Computed values

Calculations on a neutral missing strontium atom in BaSr₂AlO in Pmmm, No. 47 (30-site supercell) with r2SCAN yield a mean outward relaxation of the nearest neighbours around the defect of 0.109 angstrom and a largest displacement magnitude among host-lattice atoms of 0.330 angstrom.
With r2SCAN, we obtain for a neutral missing scandium atom in ScCo₄Al₃ in P4/mmm, No. 123 (32-site supercell) a mean outward relaxation of the nearest neighbours around the defect of -0.051 angstrom and a largest displacement magnitude among host-lattice atoms of 0.073 angstrom.
Calculations on a neutral missing beryllium atom in BeNi₂Si in P4/mmm, No. 123 (32-site supercell) with r2SCAN yield a mean outward relaxation of the nearest neighbours around the defect of 0.006 angstrom and a largest displacement magnitude among host-lattice atoms of 0.040 angstrom.
Calculations on a neutral missing palladium atom (site 1 of 5) in MgTiPd₁₄ in P4/mmm, No. 123 (32-site supercell) with r2SCAN yield a mean outward relaxation of the nearest neighbours around the defect of -0.024 angstrom and a largest displacement magnitude among host-lattice atoms of 0.032 angstrom.
With r2SCAN, we obtain for a neutral In-on-Ti antisite (next to 4 Sn and 8 Ti) in Ti5In2Sn in I4/mmm (40-atom cell) a mean outward relaxation of the nearest neighbours around the defect of 0.038 angstrom and a largest displacement magnitude among host-lattice atoms of 0.064 angstrom.
With r2SCAN, we obtain for a neutral missing nitrogen atom (site 3 of 5) in Ta₃W₂N₅ in Amm2, No. 38 (50-site supercell) a mean outward relaxation of the nearest neighbours around the defect of -0.012 angstrom and a largest displacement magnitude among host-lattice atoms of 0.039 angstrom.
Calculations on a neutral missing oxygen atom (4-fold site) in MgIn₂VO₆ in R3, No. 146 (40-site supercell) with r2SCAN yield a mean outward relaxation of the nearest neighbours around the defect of -0.072 angstrom and a largest displacement magnitude among host-lattice atoms of 0.624 angstrom.
Calculations on a neutral Si vacancy (next to 5 Ni, 2 Ru and 6 Si) in RuNi3Si4 in R3 (32-atom cell) with r2SCAN yield a mean outward relaxation of the nearest neighbours around the defect of -0.018 angstrom and a largest displacement magnitude among host-lattice atoms of 0.136 angstrom.